Simulation summary

Rb2HgZnF6 [Fm-3m] was studied in BEEF-vdW, where its average electron effective mass equals 0.44 m₀.